{"formula": "C13H16AgClN2", "sg": "P-1", "xc": "r2SCAN + SOC", "magnitude of the valence-band spin splitting [meV]": 0.00, "coefficient α of the SOC-induced valence-band spin splitting [eV Å]": 0.00, "energy separation of the spin-split conduction bands [meV]": 0.00, "spin-splitting parameter α of the conduction band [eV Å]": 0.00}
{"formula": "PtAgZn2", "sg": "Fm-3m", "xc": "r2SCAN", "ħω_p (intraband, unscreened) [eV]": 8.53, "energy of the lowest plasmon mode [eV]": 12.38, "localised surface plasmon Q factor (−ε_1/ε_2) for 633 nm light": 5.1, "solar absorptance at zero transmittance [%]": 17, "fraction of daylight transmitted by a 10-nm-thick film [%]": 57, "⟨ε_2^inter⟩ (800–2500 nm)": 22}
{"formula": "Na6IrO6", "sg": "R-3", "xc": "r2SCAN shifted to the HSE06 gap", "computed optical absorption onset relative to E_g [eV]": 0.05, "direct-transition absorption onset at α = 10 × 10⁴ cm⁻¹ [eV]": 2.51, "direct-transition absorption coefficient α(589 nm) [per μm]": 0.00, "theoretical maximum power conversion efficiency of a 0.5 μm thick solar cell from direct absorption [%]": 11.4}
{"formula": "LiBaInSb2", "sg": "I-4m2", "xc": "r2SCAN + SOC", "magnitude of the valence-band spin splitting [meV]": 40, "coefficient α of the SOC-induced valence-band spin splitting [eV Å]": 0.77, "energy separation of the spin-split conduction bands [meV]": 23}